Computed values

compound & space group & case & method & remark & theoretical band gap [eV] \\
\hline
ordered LiMgIn$_{0.5}$Ga$_{0.5}$O$_3$ & C2, no. 5 & - & optB86b-vdW & - & 3.10 \\
CsLiMnTe2 & I-4m2 & +1.6% biaxial strain in the (001) plane & evGW0@r2SCAN & not the ground state & 2.89 \\
WTaS$_3$Te & P3m1, no. 156 & +3% uniaxial strain along [1-100], other dimensions held & TASK & - & 0.00 \\
SnAgRbCl$_6$ & P312, no. 149 & on the lattice of CsAgSnCl6 & HSE06 hybrid DFT & - & 3.44 \\
MnCaSe$_2$O$_8$ & C2/m, no. 12 & - & r2SCAN+rVV10 & - & 1.96 \\
PbCd5Te3S3 & P1 & - & PBE0 & - & 2.60 \\
WC-type ruthenium monoboride & - & +2.4% biaxial strain in the (11-20) plane & HLE17 & - & 0.00 \\
Mo$_5$V$_2$Ta & I4/mmm, no. 139 & - & HSE06 hybrid DFT & - & 0.00 \\
CuMo$_4$ & I4/m, no. 87 & on the lattice of Mo4Ag & HSE06 hybrid DFT & - & 0.00 \\
AlZnTa$_2$ & I4/mmm, no. 139 & - & SCAN & - & 0.00 \\
ordered Mg$_{0.75}$Zn$_{0.25}$Se$_{0.5}$Te$_{0.5}$ & R3m, no. 160 & - & B1WC & - & 2.25 \\
Cr$_3$V & Immm, no. 71 & - & HSE12s & - & 0.00 \\